Simulation summary

[r2SCAN+rVV10] Mg3VS4 (space group P-6m2): bulk modulus B_0 = 86 GPa
[r2SCAN+rVV10] 4H-SnSe2 (space group P63mc): bulk modulus B_0 = 32 GPa